First-principles data

Task: estimate the PET-MAD-S 1.6 (machine-learned potential) result for SnGeO4 (Cmmm, #65).
Answer: frequency of the lowest Γ-point optical mode (negative values denote imaginary frequencies) 137.1 cm-1

Task: estimate the r2SCAN result for RbLi2Sb (Fm-3m).
Answer: frequency of the lowest Γ-point optical mode (negative values denote imaginary frequencies) 90.90 cm-1